r²SCAN+U+rVV10 predicts that Cs2RbCr2Cl7 [I4/mmm] has a ⟨V_Bader⟩(Cs) of 36.6 Å3, a ⟨V_Bader⟩(Rb) of 26.3 Å3, a ⟨V_Bader⟩(Cr) of 11.1 Å3 and a ⟨V_Bader⟩(Cl) of 29.3 Å3.

r2SCAN gives BaAu2Al2 [I4/mmm, tetragonal] a ⟨V_Bader⟩(Ba) of 26.4 Å3, a ⟨V_Bader⟩(Au) of 35.4 Å3 and a ⟨V_Bader⟩(Al) of 10.0 Å3.

r2SCAN gives LaYGa4 [I-4m2, tetragonal] a ⟨V_Bader⟩(La) of 23.2 Å3, a ⟨V_Bader⟩(Y) of 17.7 Å3 and a ⟨V_Bader⟩(Ga) of 23.3 Å3.

r²SCAN+rVV10 gives CaMgTe2 [R-3m, rhombohedral] a ⟨V_Bader⟩(Ca) of 14.6 Å3, a ⟨V_Bader⟩(Mg) of 6.9 Å3 and a ⟨V_Bader⟩(Te) of 47.1 Å3.

r2SCAN predicts that Rh3Ga2Al [P4/mmm, tetragonal] has a ⟨V_Bader⟩(Rh) of 17.9 Å3, a ⟨V_Bader⟩(Ga) of 10.8 Å3 and a ⟨V_Bader⟩(Al) of 5.0 Å3.

r2SCAN predicts that HfAgAu2 [Fm-3m, cubic] has a ⟨V_Bader⟩(Hf) of 13.2 Å3, a ⟨V_Bader⟩(Ag) of 16.4 Å3 and a ⟨V_Bader⟩(Au) of 21.4 Å3.

r²SCAN+rVV10 gives InIr4Te8 [F-43m, cubic] a ⟨V_Bader⟩(In) of 26.4 Å3, a ⟨V_Bader⟩(Ir) of 20.6 Å3 and a ⟨V_Bader⟩(Te) of 31.8 Å3.

r2SCAN predicts that Rh3Tl2S2 [R-3m] has a ⟨V_Bader⟩(Rh) of 16.3 Å3, a ⟨V_Bader⟩(Tl) of 21.2 Å3 and a ⟨V_Bader⟩(S) of 20.1 Å3.